DFT results

1. Na3Li5S4 (space group Pm): MACE-MPA-0+D3(BJ) (machine-learned potential) bulk modulus 35 GPa
2. AgInI4 (space group I-4): PBEsol bulk modulus 7 GPa
3. Cu2InSb (space group R-3m): PBEsol bulk modulus 74 GPa
4. AgGaP2Se4S2 (space group C2): rVV10 bulk modulus 30 GPa
5. Au4In7Sn (space group P-43m): PET-OMAD-S (machine-learned potential) bulk modulus 68 GPa
6. AsSCl (space group P3m1): rev-vdW-DF2 bulk modulus 31 GPa
7. ZrRu2Ge (space group Fm-3m): PET-OMAD-S (machine-learned potential) bulk modulus 214 GPa
8. SrZnCuGe2 (space group I-4m2): HSE06 bulk modulus 68 GPa
9. rock-salt TiC (space group Fm-3m): PBEsol bulk modulus 267 GPa [lab value: bulk modulus = 242 GPa (cubic, polycrystal, 293 K)]
10. CdS5SeZn5 (space group P3m1): PET-OMAD-S (machine-learned potential) bulk modulus 70 GPa
11. AsFeNb (space group F-43m): PET-OMat-S+D3(BJ) (machine-learned potential) bulk modulus 205 GPa
12. Gd2Si2O7 (space group C2/m): PBEsol bulk modulus 137 GPa
13. AgAu2NaSe2 (space group C2/m): PET-OMat-S (machine-learned potential) bulk modulus 13 GPa
14. KLaO2 (space group P63/mmc): PBEsol bulk modulus 70 GPa
15. Cd2Sc (space group P6/mmm): PBEsol bulk modulus 73 GPa
16. Hg2LiSe4Tl (space group I-42m): PBEsol bulk modulus 38 GPa
17. SrMoF6 (space group R-3): PBEsol bulk modulus 43 GPa
18. AlB2Ga2Sb5 (space group R3m): PBEsol bulk modulus 64 GPa
19. InLi2SScSe4Zn (space group Cm): PET-OMat-S+D3(BJ) (machine-learned potential) bulk modulus 41 GPa
20. YSc2In2N5 (space group C2/m): r2SCAN bulk modulus 188 GPa
21. Ag2CaSr (space group Fm-3m): PBEsol bulk modulus 37 GPa
22. Br4CsInRb2 (space group P2/m): PBEsol bulk modulus 15 GPa
23. Cu3Ir3V2 (space group P-6m2): PET-MAD-S 1.6 (machine-learned potential) bulk modulus 227 GPa
24. Rb2CaCd2O4 (space group C2/m): MACE-MPA-0+D3(BJ) (machine-learned potential) bulk modulus 44 GPa